When Mg4ZnCdO6 [#12] is calculated with hybrid DFT (HSE06) (remark: doubtful: it includes the strain energy of another functional's geometry), the ΔE_mix vs. P-3m1 Mg2CdO3 and P-3m1 Mg2ZnO3 is 18.52 meV per atom.